At the r2SCAN+rVV10 level, the etch step (*Si)GeH2(OH) → *Si(OH) + GeH2(g) (GeH2 leaving) on H/Si(111) at a coverage of one H on every top-layer Si atom (periodic slab with a lateral area of 1.15 nm²) (remark: its k-points omit Γ, so the gap may be too wide; the saddle covers only part of the step) shows a calculated gap of the thin slab with its surface states (at the transition state) of 1.41 eV.
According to r2SCAN+rVV10, the etch step (*N)3Si(NH2) + HF(g) → (*N)3SiF + NH3(g) (HF replacing NH2, with a neighbouring group of the surface as the proton's relay) on NH<sub>2</sub>/NH-terminated a-Si<sub>3</sub>N<sub>4</sub> (4.3 NH<sub>2</sub> nm⁻², 4.3 NH nm⁻²) (Si site with initial Si-N bond lengths of 1.73, 1.73, 1.79 and 1.79 Å, cleavage of the 1.73 Å bond, 1.16 nm² surface cell) (remark: its edge-sharing tetrahedra may be unusually reactive; one patch of a glass that a learned potential made; one site of one small amorphous model; the surface is metastable, as it has a lower form) has a calculated gap of the thin slab with its surface states (after the step, with any gaseous product gone) of 3.97 eV.
According to HSE06-D3(BJ)//r2SCAN+rVV10, the etch step (*O)3Si(OH) + HCl(g) → (*O)3SiCl + H2O(g) (HCl replacing OH) on α-quartz SiO2(10-10) with 7.6 vicinal silanols per nm² (periodic slab with a lateral area of 1.31 nm²) has a calculated gap of the thin slab with its surface states (before the step) of 7.54 eV, a highest occupied level of the slab (before the step, relative to vacuum) of -9.41 eV, a lowest unoccupied level of the slab (before the step, relative to vacuum) of -1.87 eV, a calculated gap of the thin slab with its surface states (at the transition state) of 7.00 eV, a calculated gap of the thin slab with its surface states (after the step, with any gaseous product gone) of 7.24 eV and a highest occupied level of the slab (after the step, with any gaseous product gone, relative to vacuum) of -9.12 eV.
At the HSE06-D3(BJ)//r2SCAN+rVV10 level, a neutral Sn atom on Si's site in clean Si(001)-2×1, with its top layer of P (periodic cell with a 2.36 nm² cross section) (remark: its k-points omit Γ, so the gap may be too wide) shows a calculated gap of the thin slab with its surface states (with Sn in the second atomic layer) of 1.63 eV, a highest occupied level of the slab (with Sn in the second atomic layer, relative to vacuum) of -6.08 eV, a lowest unoccupied level of the slab (with Sn in the second atomic layer, relative to vacuum) of -4.45 eV, a calculated gap of the thin slab with its surface states (with Sn in the third atomic layer (between the dimer rows)) of 1.60 eV, a highest occupied level of the slab (with Sn in the third atomic layer (between the dimer rows), relative to vacuum) of -6.07 eV and a lowest unoccupied level of the slab (with Sn in the third atomic layer (between the dimer rows), relative to vacuum) of -4.47 eV.
According to HSE06-D3(BJ)//r2SCAN+rVV10, the etch step (*N)2(*NH)GaCl → the surface without it + GaCl(g) (GaCl leaving; once the site has reacted with 1 HCl) on clean GaN(10-10) surface (periodic slab with a lateral area of 0.99 nm²) (remark: it's only for a move to another site; the saddle covers only part of the step; the saddle may be that of another motion) has a calculated gap of the thin slab with its surface states (at the transition state) of 2.58 eV.
According to HSE06-D3(BJ)//r2SCAN+rVV10, the etch step (*Ge)3GeH + H2O(g) + NH3(g) → (*Ge)3Ge(OH) + H2(g) + NH3(g) (H2O replacing H, with NH3 as the proton's relay) on H/Ge(111) at a coverage of one H on every top-layer Ge atom (periodic slab with a lateral area of 1.25 nm²) (remark: its k-points omit Γ, so the gap may be too wide) has a calculated gap of the thin slab with its surface states (before the step) of 1.82 eV, a highest occupied level of the slab (before the step, relative to vacuum) of -4.87 eV, a lowest unoccupied level of the slab (before the step, relative to vacuum) of -3.05 eV, a calculated gap of the thin slab with its surface states (at the transition state) of 1.82 eV, a calculated gap of the thin slab with its surface states (after the step, with any gaseous product gone) of 1.82 eV and a highest occupied level of the slab (after the step, with any gaseous product gone, relative to vacuum) of -4.93 eV.
At the r2SCAN+rVV10 level, the reaction Hf(NMe2)4 → Hf(NMe2)3* + NMe2* (dissociative adsorption) on monolayer h-BN (1.35 nm² cell) shows a calculated gap of the thin slab with its surface states (before the step) of 5.60 eV.
According to HSE06-D3(BJ)//r2SCAN+rVV10, the etch step (*NH)2(*O)Si(OH) + HF(g) + NH3(g) → (*NH)2(*O)SiF + H2O(g) + NH3(g) (HF replacing OH, with NH3 as the proton's relay) on amorphous Si<sub>2</sub>N<sub>2</sub>O with NH<sub>2</sub>, OH and NH surface densities of 1.7, 3.4 and 3.4 nm⁻², respectively (cleavage of the 1.62 Å bond of the Si initially coordinated by O at 1.62 and 1.66 Å and N at 1.70 and 1.73 Å, cell area 1.18 nm²) (remark: one patch of a glass that a learned potential made; one site of one small amorphous model; the saddle covers only a later part of the step; the surface is metastable, as it has a lower form) has a calculated gap of the thin slab with its surface states (at the transition state) of 4.73 eV.